{"formula": "ordered Hf0.5Zr0.5SnS4", "sg": "C2/m", "xc": "DFT (r2SCAN)", "average distance between Zr and its 6 nearest neighbours [angstrom]": 2.585, "average distance between Hf and its 6 nearest neighbours [angstrom]": 2.556}
{"formula": "ZrV3Mo2Ge4", "sg": "Amm2", "xc": "DFT (r2SCAN)", "average distance between Zr and its 6 nearest neighbours [angstrom]": 2.720}
{"formula": "Zr2Ti3C4N", "sg": "Immm", "xc": "DFT (r2SCAN)", "average distance between Zr and its 6 nearest neighbours [angstrom]": 2.258}
{"formula": "ZrTi3W2Si4", "sg": "Amm2", "xc": "DFT (r2SCAN)", "average distance between Zr and its 6 nearest neighbours [angstrom]": 2.692}